Computed values

* ferroelectric o-phase (Pca21) Hf0.5Zr0.5O2 (001) layer between two grounded Mo (110) contacts, 8 cation planes thick, ordered alloy, bcc Mo strained to fit the film, abrupt single-domain model, polarization counted from cubic fluorite, with 1/2 O removed for each outermost cation at its top interface, polarized toward the top interface, at the interface that the polarization points toward: r2SCAN+rVV10 (remark: not checked against measurements; the film reconstructed here) areal density of contacts from the film's Hf to the electrode's Mo 13.9 per nm², shortest length of contacts from the film's Hf to the electrode's Mo 2.85 Å, mean length of contacts from the film's Hf to the electrode's Mo 3.19 Å